Computed values

We ran r²SCAN with HSE06 band edges on Va_K in K2Sn(NH2)6 (space group No. 148) (remark: further charges may be stable) and found that its (0/−1) charge transition level above the VBM is 1.77 eV and its (0/−1) charge transition level below the CBM is 2.07 eV.
When Nb_i in Ba3Nb2O2(PO4)4 (space group No. 2) is calculated with HSE06, the (+5/+4) charge transition level above the VBM is 1.84 eV, the (+5/+4) charge transition level below the CBM is 3.05 eV, the (+4/+3) charge transition level above the VBM is 2.45 eV, the (+4/+3) charge transition level below the CBM is 2.44 eV, the (+3/+2) charge transition level above the VBM is 2.97 eV and the (+3/+2) charge transition level below the CBM is 1.92 eV.
When C_P in tetragonal CdP2 (site 8b at 0.02 0.02 0.63) is calculated with r²SCAN with HSE06 band edges, the (+1/0) charge transition level above the VBM is 0.47 eV, the (+1/0) charge transition level below the CBM is 1.67 eV, the (0/−1) charge transition level above the VBM is 0.62 eV and the (0/−1) charge transition level below the CBM is 1.52 eV.
We ran HSE06 on In_Nb in B-Nb2O5 (space group No. 15) (remark: further charges may be stable) and found that its (0/−1) charge transition level above the VBM is 0.92 eV, its (0/−1) charge transition level below the CBM is 3.18 eV, its (−1/−2) charge transition level above the VBM is 1.32 eV and its (−1/−2) charge transition level below the CBM is 2.77 eV.
We ran r²SCAN+rVV10 with HSE06 band edges on Te_Ga in Ga2TeS2 (space group No. 9) (site 4a at 0 0.07 0) and found that its (+1/0) charge transition level above the VBM is 1.17 eV, its (+1/0) charge transition level below the CBM is 1.35 eV, its (0/−1) charge transition level above the VBM is 1.28 eV, its (0/−1) charge transition level below the CBM is 1.25 eV, its (−1/−2) charge transition level above the VBM is 2.02 eV and its (−1/−2) charge transition level below the CBM is 0.51 eV.
When Fe_Zr in orthorhombic perovskite CaZrO3 is calculated with HSE06, the (+2/+1) charge transition level above the VBM is 0.65 eV, the (+2/+1) charge transition level below the CBM is 5.02 eV, the (+1/0) charge transition level above the VBM is 1.22 eV, the (+1/0) charge transition level below the CBM is 4.44 eV, the (0/−1) charge transition level above the VBM is 1.24 eV and the (0/−1) charge transition level below the CBM is 4.42 eV.
We ran r²SCAN+rVV10 with HSE06 band edges on Li_Mg in Mg3CdTe4 (space group No. 215) and found that its (0/−1) charge transition level above the VBM is 0.58 eV and its (0/−1) charge transition level below the CBM is 2.18 eV.
When Va_Zn in Ca2ZnN2 (space group No. 139) is calculated with HSE06, the (+3/+2) charge transition level above the VBM is 0.12 eV, the (+3/+2) charge transition level below the CBM is 1.53 eV, the (+2/+1) charge transition level above the VBM is 1.07 eV and the (+2/+1) charge transition level below the CBM is 0.58 eV.
When Pd_i in PdGeS3 (space group No. 12) is calculated with HSE06 (remark: further charges may be stable), the (+2/+1) charge transition level above the VBM is 0.11 eV, the (+2/+1) charge transition level below the CBM is 2.11 eV, the (+1/0) charge transition level above the VBM is 1.08 eV and the (+1/0) charge transition level below the CBM is 1.15 eV.
When Va_Mo in MoSeS (space group No. 164) is calculated with HSE06, the (0/−1) charge transition level above the VBM is 0.33 eV, the (0/−1) charge transition level below the CBM is 0.93 eV, the (−1/−2) charge transition level above the VBM is 1.01 eV and the (−1/−2) charge transition level below the CBM is 0.26 eV.
When C_Ga in RuGa2 (space group No. 70) is calculated with r²SCAN with HSE06 band edges (remark: further charges may be stable), the (+1/−1) charge transition level above the VBM is 0.14 eV and the (+1/−1) charge transition level below the CBM is 0.45 eV.
We ran HSE06 on the (N_O–Cu_i) defect complex in α-quartz SiO2 (space group No. 154) and found that its (+2/+1) charge transition level above the VBM is 0.69 eV, its (+2/+1) charge transition level below the CBM is 7.09 eV, its (+1/0) charge transition level above the VBM is 2.91 eV and its (+1/0) charge transition level below the CBM is 4.88 eV.
When Ba_Ag in BaAg2MgV2O8 (space group No. 147) is calculated with HSE06, the (+1/0) charge transition level above the VBM is 3.21 eV and the (+1/0) charge transition level below the CBM is 1.22 eV.
We ran HSE06 on F on O's site next to P on Si's site in Si2N2O (space group Cmc21) (remark: some electrons of F_O–P_Si(-4) may be the host's own; F_O–P_Si(-4) may not be converged) and found that its (−2/−4) charge transition level above the VBM is 5.96 eV and its (−2/−4) charge transition level below the CBM is 0.64 eV.
We ran HSE06 on In_Cd in stannite Cu2CdSiTe4 (space group No. 121) and found that its (+1/0) charge transition level above the VBM is 1.15 eV, its (+1/0) charge transition level below the CBM is 0.15 eV, its (0/−1) charge transition level above the VBM is 1.21 eV and its (0/−1) charge transition level below the CBM is 0.09 eV.
When interstitial H in MgBeO2 (space group Pna21) is calculated with DD-RSH-CAM, the (+1/−1) charge transition level above the VBM is 6.23 eV and the (+1/−1) charge transition level below the CBM is 2.46 eV.
When Co_Mg in Mg2SeS (space group No. 166) is calculated with r²SCAN with HSE06 band edges, the (+1/0) charge transition level above the VBM is 0.38 eV, the (+1/0) charge transition level below the CBM is 2.51 eV, the (0/−1) charge transition level above the VBM is 1.89 eV and the (0/−1) charge transition level below the CBM is 1.01 eV.
We ran r²SCAN with HSE06 band edges on F_O in thoreaulite (SnTa2O6) (site 8f at 0.07 0.08 0.59) (remark: further charges may be stable) and found that its (+1/0) charge transition level above the VBM is 2.60 eV and its (+1/0) charge transition level below the CBM is 0.43 eV.
We ran HSE06 on Ta on Hf's site in 1T-HfS2 (space group P-3m1) and found that its (+1/0) charge transition level above the VBM is 1.49 eV, its (+1/0) charge transition level below the CBM is 0.39 eV, its (0/−1) charge transition level above the VBM is 1.87 eV and its (0/−1) charge transition level below the CBM is 0.01 eV.
We ran r²SCAN with HSE06 band edges on Mg_Li in K2LiAlH6 (space group No. 166) and found that its (+1/0) charge transition level above the VBM is 3.59 eV and its (+1/0) charge transition level below the CBM is 0.10 eV.
When Mg_Ga in Ga5As3S3 (space group No. 25) (site 2g at 0 0.35 0.03) is calculated with r²SCAN with HSE06 band edges (remark: further charges may be stable), the (0/−1) charge transition level above the VBM is 0.49 eV and the (0/−1) charge transition level below the CBM is 1.22 eV.
When N_O in ZnAlON (space group No. 26) is calculated with r²SCAN with HSE06 band edges, the (0/−1) charge transition level above the VBM is 1.20 eV and the (0/−1) charge transition level below the CBM is 2.24 eV.
When the (Sn_Hf–Cu_i) defect complex in m-HfO2 is calculated with HSE06, the (+3/+2) charge transition level above the VBM is 0.61 eV, the (+3/+2) charge transition level below the CBM is 5.07 eV, the (+2/+1) charge transition level above the VBM is 2.42 eV, the (+2/+1) charge transition level below the CBM is 3.27 eV, the (+1/−1) charge transition level above the VBM is 4.13 eV and the (+1/−1) charge transition level below the CBM is 1.56 eV.
When C_O in Li2Ti6O13 (space group No. 12) (site 4i at 0.3 0 0.57) is calculated with HSE06 (remark: further charges may be stable), the (+4/−2) charge transition level above the VBM is 3.29 eV and the (+4/−2) charge transition level below the CBM is 1.34 eV.